Relaxed structures from a DFT study of interstitial Mn in Ga7AlAs8 (F-43m)

They can include metastable forms and reference structures, such as a clean host or a free molecule. Learned potentials proposed many of the starting structures, and made any amorphous part.

A periodic cell (Al8As64Ga56Mn, atomic moments summing to 3.1 μB), relaxed in r2SCAN with forces of up to 0.14 eV/Å left:
129
Lattice="-11.3396 0 11.3396 0 11.3396 11.3396 -11.3396 11.3396 0" pbc="T T T"
Ga -0.014 0.023 0.032
Ga -2.837 2.84 0.003
Ga -5.673 5.663 0.008
Ga -8.529 8.516 0.071
As -1.43 1.434 1.444
As -4.251 4.252 1.429
As -7.082 7.084 1.431
As -9.93 9.95 1.444
Ga -5.664 2.828 2.846
Ga -8.505 5.665 2.841
Ga -2.827 5.667 2.844
Ga -11.336 8.501 2.838
Ga -14.179 11.336 2.851
Ga -11.338 14.186 2.851
As -4.255 1.412 4.275
As -7.08 4.253 4.255
As -1.411 4.262 4.273
As -9.915 7.089 4.256
As -4.252 7.085 4.255
As -12.748 9.921 4.254
As -7.079 9.927 4.257
As -9.918 12.76 4.255
Ga -8.507 2.843 5.666
Ga -11.337 5.671 5.668
Al -5.671 5.674 5.669
Ga -8.499 8.509 5.677
Ga -2.836 8.505 5.671
Al -11.333 11.342 5.666
Ga -14.17 14.176 5.682
As -7.096 1.422 7.085
As -9.918 4.256 7.088
As -4.258 4.254 7.086
As -12.751 7.087 7.089
As -7.081 7.089 7.089
As -1.419 7.09 7.094
As -15.569 9.923 7.075
As -9.92 9.928 7.085
As -4.249 9.923 7.091
As -12.744 12.755 7.087
As -7.08 12.757 7.091
As -9.916 15.579 7.073
Ga -8.556 0.11 8.542
Ga -11.346 2.848 8.505
Ga -5.672 2.837 8.504
Ga -8.499 5.673 8.508
Ga -16.892 8.461 8.5
Ga -11.33 8.506 8.505
Ga -5.666 8.504 8.511
Ga -14.158 11.336 8.503
Ga -8.497 11.335 8.508
Ga -11.322 14.164 8.505
Ga -14.177 17.005 8.505
Ga -0.126 8.572 8.55
As -12.756 4.257 9.93
As -7.084 4.255 9.928
As -9.918 7.086 9.925
As -4.245 7.086 9.929
As -18.459 9.891 9.88
As -12.745 9.919 9.929
As -7.076 9.925 9.927
As -15.594 12.744 9.907
As -9.91 12.754 9.932
As -4.266 12.777 9.924
As -12.751 15.582 9.911
As -7.106 15.612 9.92
As -9.942 18.48 9.931
As -9.946 1.471 9.98
As -15.548 7.067 9.97
As -1.479 9.965 9.988
Al -11.337 5.674 11.34
Ga -8.495 8.504 11.34
Al -17.006 11.325 11.312
Ga -11.327 11.336 11.346
Al -5.667 11.351 11.341
Ga -14.174 14.162 11.331
Ga -17.001 17.01 11.341
Al -11.335 16.993 11.316
Ga -14.143 8.503 11.369
Ga -2.864 8.513 11.378
Ga -19.842 14.206 11.372
Ga -8.491 14.174 11.35
As -15.597 9.92 12.744
As -18.42 12.737 12.731
As -15.58 15.584 12.744
As -9.918 15.598 12.746
As -12.727 18.428 12.727
As -9.928 4.269 12.773
As -12.735 7.08 12.777
As -7.081 7.085 12.759
As -9.911 9.915 12.765
As -4.273 9.934 12.778
As -12.753 12.752 12.752
As -7.081 12.751 12.769
Ga -16.994 14.148 14.148
Ga -14.14 17.009 14.139
Ga -17.002 8.511 14.18
Ga -11.311 8.49 14.193
Ga -5.678 8.509 14.184
Ga -14.177 11.335 14.165
Ga -8.484 11.317 14.188
Ga -19.833 11.354 14.184
Ga -11.335 14.181 14.165
Ga -19.838 17.013 14.178
As -15.553 18.425 15.546
As -9.885 7.085 15.614
As -12.761 9.911 15.578
As -7.1 9.882 15.632
As -15.579 12.754 15.589
As -9.908 12.76 15.576
As -18.417 15.56 15.558
As -12.747 15.592 15.586
Al -16.916 16.934 16.902
Ga -16.998 11.346 17.011
Al -11.374 11.375 16.952
Ga -19.832 14.167 17.006
Ga -14.156 14.169 17.013
Ga -22.656 17.026 17.02
Ga -14.162 19.834 16.999
Ga -17.022 22.664 17.016
Ga -19.792 19.774 17.097
As -12.751 12.758 18.427
As -15.566 15.574 18.416
As -18.169 18.261 18.438
As -10.069 10.056 18.523
Mn -19.896 19.784 19.547
Ga -14.189 11.362 19.847
Ga -17.017 14.199 19.842
Ga -19.817 17.014 19.762
Ga -14.168 17.003 19.84

A periodic cell (Al8As64Ga56Mn, charge +1, atomic moments summing to 3.7 μB), relaxed in r2SCAN with forces of up to 0.13 eV/Å left:
129
Lattice="-11.3396 0 11.3396 0 11.3396 11.3396 -11.3396 11.3396 0" pbc="T T T"
Ga -2.834 2.836 0.006
Ga -5.653 5.656 0.032
Ga -8.501 8.506 0.043
Ga -11.352 11.356 0.034
As -1.427 1.43 1.446
As -4.24 4.243 1.447
As -7.078 7.08 1.429
As -9.927 9.93 1.43
Ga -8.508 5.668 2.842
Ga -11.34 8.499 2.842
Ga -5.67 2.826 2.853
Ga -2.824 5.672 2.853
Ga -14.182 11.338 2.853
Ga -11.336 14.184 2.853
As -4.255 1.414 4.278
As -7.086 4.257 4.255
As -1.411 4.259 4.278
As -9.92 7.089 4.258
As -4.257 7.087 4.254
As -12.751 9.923 4.255
As -7.086 9.923 4.257
As -9.922 12.752 4.254
Ga -8.511 2.849 5.664
Al -5.673 5.674 5.671
Ga -14.158 8.495 5.663
Ga -8.503 8.506 5.678
Ga -2.848 8.513 5.663
Ga -17.016 11.329 5.685
Al -11.333 11.335 5.671
Ga -14.172 14.175 5.687
As -7.094 1.428 7.084
As -9.922 4.258 7.09
As -4.258 4.259 7.087
As -12.749 7.086 7.09
As -7.085 7.087 7.087
As -1.429 7.096 7.084
As -15.576 9.914 7.084
As -9.921 9.923 7.089
As -4.255 9.924 7.091
As -12.748 12.75 7.086
As -7.084 12.752 7.09
As -9.911 15.577 7.084
Ga -8.565 0.121 8.53
Ga -11.35 2.849 8.502
Ga -5.674 2.847 8.504
Ga -14.163 5.661 8.499
Ga -8.504 5.678 8.507
Ga -2.845 5.675 8.505
Ga -16.888 8.445 8.526
Ga -11.33 8.504 8.508
Ga -5.676 8.507 8.507
Ga -0.125 8.572 8.528
Ga -14.159 11.334 8.505
Ga -8.501 11.332 8.507
Ga -11.333 14.161 8.506
Ga -8.439 16.889 8.523
As -12.758 4.254 9.93
As -7.09 4.258 9.926
As -9.922 7.086 9.927
As -4.256 7.092 9.925
As -18.44 9.907 9.879
As -12.749 9.918 9.927
As -7.084 9.925 9.927
As -15.59 12.757 9.901
As -9.916 12.751 9.927
As -4.253 12.76 9.931
As -12.758 15.589 9.902
As -9.906 18.443 9.884
As -9.952 1.471 9.982
As -15.54 7.059 9.982
As -1.47 9.955 9.984
As -7.057 15.542 9.983
Al -11.337 5.672 11.34
Ga -5.67 5.672 11.338
Ga -8.502 8.504 11.335
Ga -11.334 11.337 11.34
Al -5.67 11.339 11.341
Al -16.996 11.352 11.32
Ga -14.173 14.172 11.331
Al -11.351 16.997 11.319
Ga -8.504 2.87 11.37
Ga -14.138 8.505 11.371
Ga -2.869 8.506 11.371
Ga -8.503 14.14 11.372
As -15.607 9.917 12.735
As -18.43 12.742 12.735
As -12.755 12.758 12.747
As -15.588 15.591 12.745
As -9.914 15.61 12.736
As -12.739 18.432 12.735
As -9.931 4.27 12.775
As -12.737 7.077 12.778
As -7.087 7.088 12.756
As -9.918 9.919 12.757
As -4.268 9.933 12.777
As -7.075 12.739 12.779
Ga -14.193 11.344 14.15
Ga -17.001 14.154 14.15
Ga -8.501 5.675 14.172
Ga -17.006 8.511 14.181
Ga -11.329 8.508 14.176
Ga -5.675 8.502 14.173
Ga -19.836 11.343 14.181
Ga -8.507 11.331 14.176
Ga -11.341 14.195 14.15
Ga -14.152 17.005 14.15
As -9.918 7.086 15.596
As -12.781 9.918 15.563
As -7.085 9.92 15.597
As -15.59 12.757 15.588
As -9.916 12.782 15.564
As -18.429 15.567 15.561
As -12.754 15.592 15.587
As -15.566 18.431 15.563
Al -11.408 11.409 16.914
Al -16.937 16.938 16.913
Ga -8.487 8.49 16.974
Ga -17.005 11.342 17.008
Ga -19.833 14.159 17.002
Ga -14.171 14.174 17.008
Ga -22.665 17.02 17.026
Ga -11.339 17.008 17.008
As -12.763 12.766 18.424
As -15.58 15.582 18.422
As -10.099 10.1 18.483
As -18.249 18.253 18.476
Mn -19.873 19.835 19.431
Ga -14.186 11.353 19.841
Ga -16.998 14.165 19.84

A periodic cell (Al8As64Ga56Mn, atomic moments summing to 3.1 μB), relaxed in r2SCAN with forces of up to 0.14 eV/Å left:
129
Lattice="-11.3396 0 11.3396 0 11.3396 11.3396 -11.3396 11.3396 0" pbc="T T T"
Ga -0.016 0.021 0.03
Ga -2.846 2.845 0.008
Ga -5.664 5.668 0.019
Ga -8.51 8.51 0.063
As -1.433 1.438 1.442
As -4.252 4.26 1.44
As -7.077 7.092 1.435
As -9.928 9.947 1.438
Ga -5.672 2.832 2.844
Ga -8.504 5.672 2.839
Ga -11.337 8.502 2.839
Ga -2.846 0.008 2.852
Ga -11.341 14.189 2.854
As -4.264 1.422 4.276
As -7.087 4.259 4.257
As -1.42 4.268 4.275
As -9.92 7.09 4.258
As -4.258 7.093 4.262
As -12.752 9.928 4.252
As -7.086 9.926 4.259
As -9.922 12.761 4.258
Ga -8.509 2.843 5.666
Al -5.668 5.67 5.672
Ga -14.158 8.497 5.663
Ga -8.497 8.504 5.677
Ga -2.845 8.513 5.669
Al -11.329 11.334 5.668
Ga -14.172 14.176 5.683
As -7.089 1.43 7.087
As -9.92 4.257 7.094
As -4.255 4.259 7.091
As -12.745 7.088 7.09
As -7.08 7.086 7.088
As -1.431 7.1 7.086
As -15.571 9.929 7.078
As -9.916 9.924 7.09
As -4.255 9.93 7.093
As -12.74 12.755 7.082
As -7.082 12.761 7.09
As -9.909 15.596 7.078
Ga -8.562 0.109 8.519
Ga -11.344 2.842 8.505
Ga -5.668 2.841 8.506
Ga -14.16 5.663 8.501
Ga -8.5 5.677 8.507
Ga -2.841 5.677 8.502
Ga -16.884 8.447 8.502
Ga -11.326 8.503 8.509
Ga -5.672 8.509 8.506
Ga -0.11 8.568 8.517
Ga -14.152 11.34 8.502
Ga -8.498 11.339 8.506
Ga -2.849 11.358 8.508
Ga -11.322 14.168 8.498
Ga -8.452 16.946 8.492
As -12.755 4.254 9.934
As -7.087 4.257 9.928
As -9.918 7.085 9.931
As -4.255 7.095 9.928
As -18.447 9.899 9.872
As -12.746 9.92 9.928
As -7.082 9.928 9.928
As -15.589 12.75 9.908
As -9.911 12.759 9.926
As -4.261 12.767 9.934
As -12.754 15.588 9.9
As -9.924 18.463 9.921
As -9.944 1.467 9.982
As -15.541 7.068 9.973
As -1.465 9.954 9.976
As -7.071 15.575 9.961
Al -11.33 5.665 11.345
Ga -8.499 8.506 11.339
Al -17.002 11.325 11.31
Ga -11.324 11.334 11.338
Al -5.667 11.338 11.347
Ga -14.164 14.165 11.328
Ga -17.007 17.011 11.341
Al -11.342 16.988 11.323
Ga -14.134 8.497 11.369
Ga -19.836 14.199 11.371
Ga -8.488 14.152 11.358
Ga -14.2 19.845 11.369
As -15.599 9.913 12.738
As -18.416 12.735 12.735
As -15.578 15.591 12.746
As -9.906 15.605 12.739
As -12.733 18.43 12.735
As -9.923 4.265 12.778
As -12.729 7.077 12.777
As -7.084 7.091 12.76
As -9.915 9.921 12.762
As -4.267 9.93 12.782
As -7.077 12.739 12.777
As -12.744 12.756 12.75
Ga -16.991 14.15 14.15
Ga -14.171 5.683 14.189
Ga -8.5 5.677 14.177
Ga -17.001 8.51 14.183
Ga -11.318 8.499 14.18
Ga -5.682 8.508 14.19
Ga -14.179 11.336 14.153
Ga -8.496 11.322 14.186
Ga -19.834 11.353 14.186
Ga -11.325 14.184 14.156
Ga -14.144 17.005 14.153
As -9.902 7.097 15.605
As -12.768 9.911 15.57
As -7.107 9.901 15.624
As -15.58 12.752 15.59
As -9.913 12.769 15.573
As -18.421 15.567 15.562
As -12.747 15.586 15.586
As -15.564 18.426 15.567
Al -11.383 11.382 16.937
Al -16.921 16.92 16.924
Ga -11.327 5.69 17.016
Ga -17.004 11.343 17.01
Ga -19.832 14.17 17.004
Ga -14.15 14.156 17.01
Ga -11.335 17.004 17.008
Ga -17.025 22.666 17.016
Ga -19.82 19.784 17.059
As -12.747 12.749 18.428
As -15.561 15.569 18.423
As -10.066 10.084 18.485
As -18.216 18.265 18.456
Mn -19.898 19.763 19.519
Ga -17.007 14.18 19.845

A periodic cell (Al8As64Ga56Mn, charge +2, atomic moments summing to 4.5 μB), relaxed in r2SCAN:
129
Lattice="-11.3396 0 11.3396 0 11.3396 11.3396 -11.3396 11.3396 0" pbc="T T T"
Ga -2.839 2.84 0.001
Ga -5.669 5.67 0.007
Ga -8.498 8.499 0.001
Ga -11.34 11.338 0.001
As -1.417 1.419 1.41
As -4.253 4.254 1.418
As -7.085 7.086 1.418
As -9.92 9.921 1.41
Ga -2.834 0.02 2.837
Ga -5.673 2.845 2.834
Ga -0.018 2.836 2.837
Ga -8.496 5.668 2.834
Ga -2.843 5.674 2.834
Ga -11.32 8.505 2.838
Ga -5.666 8.497 2.833
Ga -8.504 11.321 2.838
As -1.425 4.255 4.25
As -12.748 9.932 4.234
As -9.929 12.751 4.235
As -4.254 1.426 4.25
As -7.085 4.256 4.253
As -9.914 7.086 4.251
As -4.255 7.086 4.253
As -7.085 9.914 4.251
Ga -5.666 0.021 5.669
Ga -8.499 2.839 5.662
Ga -2.835 2.836 5.67
Ga -11.318 5.673 5.67
Al -5.67 5.671 5.662
Ga -0.019 5.667 5.669
Ga -8.505 8.506 5.671
Ga -2.838 8.5 5.662
Ga -14.1 8.58 5.745
Al -11.339 11.342 5.671
Ga -5.672 11.319 5.67
Ga -8.577 14.103 5.746
As -7.094 1.417 7.087
As -9.922 4.244 7.087
As -4.254 4.256 7.076
As -12.747 7.069 7.098
As -7.085 7.086 7.076
As -1.416 7.094 7.085
As -15.611 9.933 7.099
As -9.923 9.927 7.082
As -4.244 9.922 7.086
As -7.067 12.748 7.097
As -12.754 12.757 7.081
As -9.931 15.613 7.099
Ga -11.343 2.835 8.506
Ga -5.663 2.835 8.482
Ga -14.174 5.669 8.526
Ga -8.505 5.676 8.482
Ga -2.834 5.664 8.482
Ga -17.011 8.504 8.526
Ga -11.337 8.515 8.502
Ga -5.675 8.506 8.482
Ga -19.842 11.335 8.505
Ga -14.165 11.343 8.501
Ga -8.513 11.34 8.503
Ga -2.836 11.343 8.506
Ga -11.341 14.167 8.503
Ga -5.667 14.177 8.525
Ga -8.502 17.012 8.525
Ga -11.335 19.841 8.505
As -9.927 1.411 9.917
As -12.754 4.249 9.926
As -7.106 4.233 9.9
As -15.592 7.087 9.931
As -9.934 7.071 9.911
As -4.234 7.106 9.901
As -18.429 9.925 9.926
As -12.759 9.922 9.922
As -7.068 9.935 9.91
As -1.411 9.926 9.916
As -15.61 12.746 9.911
As -9.92 12.762 9.923
As -4.249 12.756 9.925
As -12.744 15.613 9.911
As -7.086 15.594 9.93
As -9.924 18.429 9.926
Ga -5.669 5.668 11.232
Ga -8.514 2.825 11.332
Al -11.355 5.672 11.34
Ga -14.175 8.505 11.343
Ga -2.825 8.514 11.333
Ga -8.583 8.585 11.258
Al -17.007 11.325 11.341
Ga -11.338 11.34 11.329
Al -5.671 11.356 11.341
Ga -14.093 14.095 11.255
Ga -8.503 14.177 11.344
Al -11.323 17.009 11.341
As -9.938 4.236 12.742
As -7.127 7.127 12.713
As -4.235 9.94 12.742
As -18.443 12.74 12.742
As -15.55 15.55 12.714
As -12.739 18.443 12.742
As -12.761 7.084 12.755
As -15.595 9.918 12.756
As -9.933 9.935 12.775
As -12.744 12.746 12.773
As -7.082 12.763 12.755
As -9.916 15.597 12.756
Ga -8.605 5.673 14.175
Ga -11.363 8.505 14.17
Ga -5.673 8.605 14.175
Ga -14.173 11.316 14.17
Ga -8.504 11.364 14.171
Ga -17.004 14.073 14.175
Ga -11.315 14.174 14.17
Mn -17.006 17.011 14.154
Ga -14.073 17.005 14.175
As -9.942 7.108 15.611
As -12.755 9.924 15.599
As -7.107 9.942 15.611
As -15.571 12.736 15.611
As -9.924 12.756 15.6
As -18.455 15.563 15.628
As -12.736 15.571 15.611
As -15.561 18.458 15.631
Ga -8.512 8.512 17.025
Al -11.339 11.338 17.01
Ga -14.166 14.166 17.025
Al -17.007 17.009 17.1
As -9.928 9.928 18.432
As -12.75 12.75 18.43
As -15.577 15.58 18.445
As -18.437 18.44 18.443

A periodic cell (Al4As32Ga28Mn, atomic moments summing to 3.1 μB), relaxed in r2SCAN:
65
Lattice="0 11.3396 0 -11.3396 0 0 0 0 11.3396" pbc="T T T"
Al -5.686 0.007 0
Ga -8.503 2.837 0.032
Ga -5.662 5.679 0.017
Al -0.001 5.667 0.031
Ga -8.492 8.505 0.01
Ga -11.32 11.336 0.01
As -7.068 1.428 1.434
As -1.42 1.415 1.39
As -4.233 4.27 1.424
As -7.086 7.084 1.438
As -1.406 7.102 1.434
As -9.896 9.933 1.43
As -4.315 9.853 1.377
As -9.932 4.244 1.453
Ga -2.881 11.217 2.701
Ga -5.641 2.849 2.838
Ga -2.838 5.701 2.845
Ga -11.311 8.515 2.84
Ga -8.472 11.338 2.85
Ga -11.328 2.834 2.879
Ga -8.503 5.667 2.856
Ga -5.689 8.484 2.887
As -4.175 1.446 4.233
Mn -1.63 1.471 4.239
As -9.868 1.406 4.287
As -7.066 4.259 4.264
As -1.412 4.331 4.279
As -9.908 7.098 4.274
As -4.248 7.091 4.284
As -7.06 9.943 4.283
As -1.401 9.925 4.258
Ga -5.612 0.033 5.671
Ga -8.467 2.839 5.695
Ga -11.317 5.69 5.712
Al -5.682 5.691 5.686
Ga -8.493 8.52 5.686
Ga -2.826 8.512 5.689
Al -11.305 11.338 5.707
Ga -2.853 2.984 5.815
As -7.055 1.422 7.106
As -1.387 1.429 7.129
As -9.892 4.259 7.101
As -7.084 7.103 7.108
As -1.407 7.102 7.111
As -9.915 9.912 7.114
As -4.233 9.933 7.103
As -4.305 4.307 7.169
Ga -8.495 0.003 8.506
Ga -2.826 0.003 8.525
Ga -11.301 2.85 8.524
Ga -8.495 5.683 8.528
Ga -2.817 5.691 8.536
Ga -11.331 8.501 8.541
Ga -5.657 8.517 8.512
Ga -5.682 2.823 8.564
As -9.899 1.42 9.938
As -4.247 1.41 9.947
As -1.401 4.259 9.934
As -4.247 7.094 9.934
As -7.085 9.925 9.925
As -1.406 9.93 9.94
As -7.091 4.263 9.957
As -9.919 7.079 9.957
Ga -2.834 2.846 11.337
Ga -2.817 8.495 11.335

A periodic cell (Al8As64Ga56Mn, charge +2, atomic moments summing to 4.5 μB), relaxed in r2SCAN:
129
Lattice="-11.3396 0 11.3396 0 11.3396 11.3396 -11.3396 11.3396 0" pbc="T T T"
As -1.426 1.429 1.427
As -4.253 4.252 1.416
As -7.084 7.081 1.419
As -9.907 9.912 1.428
Ga -2.834 5.666 2.835
Ga -5.667 8.502 2.835
Ga -8.507 11.337 2.854
Ga -11.337 14.169 2.851
As -4.24 1.428 4.241
As -7.07 4.269 4.236
As -9.911 7.1 4.239
As -1.415 4.252 4.254
As -4.25 7.084 4.251
As -12.752 9.928 4.257
As -7.082 9.919 4.256
As -9.918 12.758 4.257
Al -5.667 5.679 5.666
Ga -8.513 8.522 5.671
Ga -2.834 8.502 5.669
Al -11.34 11.348 5.669
Ga -5.672 11.343 5.674
Ga -14.158 14.169 5.671
Ga -8.503 14.175 5.674
Ga -11.336 17.006 5.672
As -9.962 4.29 7.047
As -7.053 1.38 7.053
As -4.236 4.27 7.069
As -12.767 7.098 7.098
As -7.074 7.107 7.074
As -1.417 7.082 7.085
As -15.581 9.911 7.101
As -9.926 9.933 7.082
As -4.255 9.92 7.084
As -12.752 12.757 7.089
As -7.087 12.756 7.088
As -9.922 15.591 7.087
Mn -8.5 2.84 8.505
Ga -8.502 5.77 8.504
Ga -11.336 8.522 8.495
Ga -5.67 8.522 8.513
Ga -14.155 11.337 8.501
Ga -8.504 11.341 8.504
Ga -2.852 11.338 8.509
Ga -16.9 14.172 8.504
Ga -11.336 14.175 8.506
Ga -5.672 14.176 8.503
Ga -14.158 17.007 8.512
Ga -8.504 17.003 8.505
Ga -11.339 19.827 8.508
As -12.772 4.269 9.938
As -15.589 7.082 9.924
As -9.932 7.107 9.933
As -4.239 7.1 9.911
As -18.405 9.903 9.943
As -12.752 9.919 9.925
As -7.083 9.932 9.925
As -1.427 9.912 9.908
As -15.568 12.741 9.939
As -9.92 12.757 9.92
As -4.256 12.758 9.919
As -12.747 15.594 9.927
As -7.086 15.59 9.922
As -9.919 18.422 9.92
As -9.952 1.382 9.954
As -7.045 4.289 9.963
Al -11.342 5.68 11.341
Ga -14.173 8.502 11.34
Ga -8.494 8.522 11.338
Al -17.001 11.338 11.347
Ga -11.334 11.343 11.335
Al -5.669 11.348 11.338
Ga -14.154 14.181 11.341
Ga -8.505 14.176 11.336
Ga -2.849 14.169 11.338
Al -11.339 17.018 11.338
Ga -5.671 17.006 11.336
Ga -8.507 19.826 11.341
Ga -19.842 14.173 11.447
Ga -16.93 17.086 11.417
Ga -14.174 19.849 11.355
Ga -11.411 22.605 11.413
As -9.927 15.595 12.745
As -9.939 4.27 12.772
As -12.757 7.084 12.759
As -7.097 7.098 12.769
As -15.592 9.919 12.755
As -9.924 9.92 12.754
As -4.258 9.929 12.751
As -18.409 12.74 12.779
As -12.755 12.751 12.757
As -7.088 12.758 12.752
As -15.579 15.579 12.77
As -12.756 18.427 12.755
Ga -11.339 8.503 14.174
Ga -14.173 11.334 14.175
Ga -8.499 11.338 14.156
Ga -17.007 14.181 14.195
Ga -11.339 14.182 14.155
Ga -5.67 14.169 14.159
Ga -19.836 17.006 14.191
Ga -14.174 17.026 14.174
Ga -8.513 17.007 14.158
Ga -16.992 19.847 14.174
Ga -11.355 19.848 14.174
Ga -14.173 22.664 14.173
As -9.923 7.083 15.591
As -12.755 9.919 15.594
As -7.099 9.911 15.581
As -9.937 12.743 15.569
As -15.59 12.751 15.593
As -18.422 15.593 15.602
As -12.768 15.58 15.579
As -15.592 18.428 15.593
Ga -8.504 14.174 16.903
Ga -11.415 17.086 16.932
Ga -16.933 22.603 16.935
Al -11.346 11.34 17.001
Ga -14.193 14.182 17.009
Al -17.01 17.017 17.009
Ga -19.839 19.827 17.008
Ga -14.173 19.847 16.995
As -9.943 9.904 18.404
As -12.778 12.741 18.41
As -15.602 15.595 18.421
As -18.428 18.422 18.428
Ga -11.444 14.172 19.844
Ga -14.19 17.006 19.836
Ga -17.008 19.826 19.841
Ga -19.843 22.565 19.843

A periodic cell (Al4As32Ga28Mn, charge +2, atomic moments summing to 4.5 μB), relaxed in r2SCAN:
65
Lattice="0 11.3396 0 -11.3396 0 0 0 0 11.3396" pbc="T T T"
Al -5.662 0.011 0.012
Ga -0.004 0.01 0.009
Ga -8.5 2.848 0.008
Ga -2.831 2.84 0.003
Al -11.334 5.677 0.015
Ga -5.666 5.68 0.005
Ga -2.827 8.523 0.003
As -7.091 1.428 1.42
As -1.415 1.43 1.423
As -9.924 4.252 1.419
As -4.232 4.282 1.416
As -7.061 7.122 1.41
As -1.418 7.093 1.415
As -9.895 9.947 1.411
As -4.237 9.941 1.416
Ga -8.499 0.022 2.844
Ga -2.829 0.014 2.835
Ga -11.334 2.839 2.835
Ga -5.594 2.789 2.774
Ga -8.495 5.692 2.752
Ga -2.824 5.689 2.845
Ga -5.643 8.524 2.831
Ga -0.063 8.598 2.763
As -7.048 4.243 4.235
As -1.422 4.246 4.245
As -9.958 7.138 4.223
As -7.058 9.95 4.233
As -9.936 1.416 4.256
As -4.239 1.423 4.271
As -4.238 7.109 4.25
As -1.416 9.947 4.269
Al -11.333 0.008 5.686
Ga -5.666 0.016 5.676
Ga -8.5 2.764 5.679
Ga -2.829 2.848 5.68
Mn -8.519 5.69 5.686
Al -5.58 5.683 5.682
Ga -0.086 5.68 5.676
Ga -2.824 8.514 5.668
Ga -8.493 8.616 5.665
As -7.068 1.421 7.112
As -1.422 1.42 7.084
As -9.963 4.219 7.141
As -4.234 4.252 7.107
As -7.048 7.133 7.124
As -1.423 7.112 7.111
As -9.924 9.941 7.109
As -4.231 9.946 7.074
Ga -8.499 0.012 8.512
Ga -2.83 0.015 8.518
Ga -5.649 2.84 8.518
Ga -2.829 5.677 8.511
Ga -11.334 8.52 8.517
Ga -0.071 2.768 8.59
Ga -8.499 5.681 8.601
Ga -5.587 8.591 8.575
As -9.907 1.415 9.945
As -4.249 1.42 9.937
As -7.067 4.246 9.939
As -1.419 4.276 9.941
As -9.936 7.104 9.945
As -4.239 7.087 9.937
As -7.088 9.943 9.933
As -1.412 9.934 9.927
Ga -8.498 8.515 11.336

A periodic cell (Al4As32Ga28Mn, charge +2, net moment 5 μB), relaxed in HSE06:
65
Lattice="0 11.3396 0 -11.3396 0 0 0 0 11.3396" pbc="T T T"
Al -5.661 0.005 0.017
Ga -8.5 2.833 0.001
Al -11.328 5.673 0.017
As -7.089 1.416 1.414
As -1.393 1.417 1.433
As -9.918 4.244 1.413
As -4.197 4.215 1.379
As -7.118 7.137 1.379
As -1.391 7.116 1.408
As -9.916 9.941 1.433
As -4.218 9.943 1.407
Ga -8.493 0.011 2.845
Ga -2.822 0.013 2.84
Ga -11.323 2.841 2.845
Ga -5.652 2.752 2.843
Ga -8.582 5.682 2.842
Mn -5.654 5.679 2.826
Ga -2.727 5.68 2.84
Ga -11.321 8.512 2.841
Ga -5.654 8.607 2.84
As -1.392 9.941 4.24
As -9.927 1.408 4.255
As -4.226 1.411 4.28
As -7.118 4.217 4.305
As -1.395 4.242 4.275
As -9.922 7.108 4.28
As -4.212 7.122 4.31
As -7.091 9.938 4.275
Al -11.333 0.001 5.688
Ga -5.661 0.005 5.678
Ga -2.816 2.835 5.688
Ga -11.329 5.673 5.677
Ga -8.499 8.518 5.689
Ga -2.744 8.589 5.746
Ga -8.57 2.764 5.753
Al -5.665 5.668 5.764
As -7.062 1.415 7.108
As -1.401 1.421 7.095
As -4.228 4.246 7.104
As -9.919 4.272 7.107
As -7.088 7.106 7.104
As -1.393 7.084 7.104
As -9.913 9.933 7.096
As -4.249 9.94 7.103
Ga -8.5 0.006 8.511
Ga -2.817 0.013 8.512
Ga -11.328 2.834 8.511
Ga -5.652 2.842 8.514
Ga -8.492 5.681 8.514
Ga -2.823 5.676 8.507
Ga -11.321 8.517 8.512
Ga -5.658 8.511 8.506
As -9.912 1.422 9.926
As -4.257 1.408 9.927
As -7.091 4.243 9.918
As -1.388 4.28 9.915
As -9.926 7.076 9.927
As -4.219 7.115 9.913
As -7.055 9.945 9.915
As -1.399 9.935 9.921
Ga -5.654 5.68 11.244
Ga -11.326 0.007 11.338
Ga -2.74 2.768 11.258
Ga -2.81 8.524 11.335
Ga -8.567 8.593 11.258

A periodic cell (Al4As32Ga28Mn, charge +1, net moment 4 μB), relaxed in HSE06 with forces of up to 0.12 eV/Å left:
65
Lattice="0 11.3396 0 -11.3396 0 0 0 0 11.3396" pbc="T T T"
Ga -0.004 0 0.018
Ga -8.499 2.825 0.042
Ga -5.652 5.649 0.021
Ga -8.496 8.496 0.032
Ga -2.826 8.491 0.042
As -7.079 1.376 1.408
As -1.419 1.418 1.425
As -4.232 4.231 1.421
As -9.913 4.268 1.413
As -7.073 7.075 1.418
As -1.382 7.077 1.414
As -9.918 9.919 1.417
As -4.273 9.911 1.407
Ga -11.336 2.849 2.824
Ga -5.654 2.796 2.814
Ga -8.498 5.671 2.831
Ga -2.803 5.655 2.822
Ga -11.317 8.491 2.831
Ga -5.668 8.494 2.839
Ga -8.496 11.32 2.839
Ga -2.855 11.337 2.816
As -9.913 1.424 4.222
As -7.088 4.217 4.211
As -4.224 7.079 4.224
As -1.431 9.904 4.209
As -4.25 1.403 4.26
As -1.408 4.245 4.26
As -9.918 7.07 4.252
As -7.085 9.904 4.261
Al -0.067 0.053 5.567
Al -5.597 5.582 5.566
Ga -8.51 8.481 5.639
Ga -8.498 2.825 5.652
Ga -2.828 2.823 5.673
Ga -11.328 5.662 5.673
Ga -2.825 8.496 5.652
Ga -5.669 11.321 5.668
As -7.072 1.424 7.072
As -1.409 1.415 7.076
As -9.909 4.235 7.079
As -4.236 4.241 7.076
As -6.898 6.927 7.107
As -1.417 7.082 7.078
As -4.227 9.918 7.073
As -10.062 10.091 7.107
Mn -8.553 8.435 8.129
Ga -2.822 0 8.495
Ga -8.546 0.113 8.509
Ga -11.329 2.823 8.495
Ga -5.65 2.828 8.495
Ga -8.434 5.551 8.512
Ga -2.826 5.661 8.496
Ga -5.537 8.443 8.51
Ga -0.099 8.555 8.511
As -4.248 1.401 9.909
As -1.416 4.233 9.899
As -9.919 7.072 9.904
As -7.093 9.898 9.87
As -9.936 1.446 9.973
As -7.054 4.202 9.969
As -4.205 7.053 9.972
As -1.449 9.935 9.969
Ga -2.83 2.82 11.33
Al -0.022 5.63 11.332
Al -5.658 11.332 11.319
